First-principles data

- 2H-MoTe2 (space group P63/mmc) with Ti replacing 4.17% of the Mo atoms (5.4×10²⁰ cm⁻³), bulk layered, fixed cell of the undoped crystal (r2SCAN+rVV10), periodic neutral dopants, C2v site, SOC excluded: LAK on r²SCAN+rVV10 geometries (remark: not checked against measurements; another form is close in energy, and other methods may prefer it) calculated minority-spin in-gap impurity band centroid above the valence band edge 0.21 eV, calculated bottom of the in-gap minority-spin impurity band, measured from the valence band maximum 0.18 eV, calculated upper edge of the minority-spin impurity band in the gap, measured from the valence band maximum 0.28 eV, band filling of the minority-spin impurity states in the gap 0.0 %, dopant (Ti) contribution to the spin-minority defect band in the gap 12 %, percentage of the dopant-induced minority-spin band in the gap residing on the atoms next to titanium 8 %